First-principles data

C₁₁H₇ClFN₃O [Cc] was studied in r2SCAN+rVV10, where its energy offset between the first and second valence bands equals 0.00 eV.

NbNiIrGa [I4̄m2] was studied in r²SCAN, where its absorptive part of the interband relative permittivity at 0.5 eV equals 15, its absorptive part of the interband relative permittivity at 0.75 eV equals 25, its absorptive part of the interband relative permittivity at 1 eV equals 28, its absorptive part of the interband relative permittivity at 1.25 eV equals 33, its absorptive part of the interband relative permittivity at 1.5 eV equals 36 and its absorptive part of the interband relative permittivity at 2 eV equals 31.